Computed values

Formula, Symmetry, Theory, Result
Li2NdErSe4, P2/m, r²SCAN, nearest-neighbour Li–Se distance 2.82 Å; nearest-neighbour Er–Se distance 2.84 Å; nearest-neighbour Nd–Se distance 2.93 Å
Ti2Ni3Zn, P4/mmm, r²SCAN, nearest-neighbour Ti–Ni distance 2.53 Å; nearest-neighbour Ni–Zn distance 2.54 Å
ordered Fe3Ga0.2Al0.8, "P4/mmm, no. 123", r²SCAN, nearest-neighbour Fe–Al distance 2.57 Å; nearest-neighbour spacing d(Fe–Fe) 2.57 Å; nearest-neighbour Fe–Ga distance 2.57 Å
La3CuGe, "C2/m, no. 12", r²SCAN, nearest-neighbour spacing d(Cu–Cu) 2.60 Å; nearest-neighbour La–Cu distance 2.85 Å; nearest-neighbour La–Ge distance 3.14 Å; nearest-neighbour spacing d(La–La) 3.18 Å
C20H12CuN2O4, "C2/c, no. 15", r²SCAN+rVV10, nearest-neighbour H–C distance 1.08 Å; nearest-neighbour C–O distance 1.24 Å; nearest-neighbour N–C distance 1.33 Å; nearest-neighbour spacing d(C–C) 1.36 Å; nearest-neighbour Cu–O distance 1.93 Å
RbKCdI4, "P21/m, no. 11", r²SCAN+rVV10, nearest-neighbour Cd–I distance 2.78 Å; nearest-neighbour K–I distance 3.51 Å; nearest-neighbour Rb–I distance 3.60 Å
Sc2ZrRh5Ge2, "P4/mbm, no. 127", r²SCAN, nearest-neighbour Rh–Ge distance 2.45 Å; nearest-neighbour Sc–Ge distance 2.71 Å; nearest-neighbour Zr–Rh distance 2.76 Å
RbCu2(SO4)2(OH)·H2O, Cm, r²SCAN, nearest-neighbour H–O distance 0.97 Å; nearest-neighbour S–O distance 1.45 Å; nearest-neighbour Cu–O distance 1.95 Å; nearest-neighbour Rb–O distance 2.84 Å
C9H12O4, "P-1, no. 2", r²SCAN+rVV10, nearest-neighbour H–O distance 1.01 Å; nearest-neighbour C–H distance 1.08 Å; nearest-neighbour C–O distance 1.23 Å; nearest-neighbour spacing d(C–C) 1.33 Å
ordered CuGe0.5Si0.5As2, "I-4, no. 82", r²SCAN, nearest-neighbour Cu–As distance 2.35 Å; nearest-neighbour Si–As distance 2.37 Å; nearest-neighbour Ge–As distance 2.46 Å
Pt2TiAl, C2/m, r²SCAN, nearest-neighbour Pt–Al distance 2.58 Å; nearest-neighbour spacing d(Ti–Ti) 2.60 Å
Ti5Nb3, "Pmm2, no. 25", r²SCAN, nearest-neighbour spacing d(Nb–Nb) 2.80 Å; nearest-neighbour Ti–Nb distance 2.80 Å
Cs6Au3Br2Cl, "C2/m, no. 12", r²SCAN+rVV10, nearest-neighbour Cs–Cl distance 3.49 Å; nearest-neighbour Cs–Au distance 3.56 Å; nearest-neighbour Cs–Br distance 3.58 Å
Cs2Mg2BiSb, "P4mm, no. 99", r²SCAN+rVV10, nearest-neighbour Mg–Sb distance 2.94 Å; nearest-neighbour Mg–Bi distance 2.99 Å; nearest-neighbour Cs–Bi distance 3.84 Å; nearest-neighbour Cs–Sb distance 3.84 Å
Li2TaO3, "C2/m, no. 12", r²SCAN, nearest-neighbour Ta–O distance 1.97 Å; nearest-neighbour Li–O distance 2.01 Å
CaPd12B4, Im-3, r²SCAN, nearest-neighbour Pd–B distance 2.11 Å; nearest-neighbour Ca–Pd distance 2.90 Å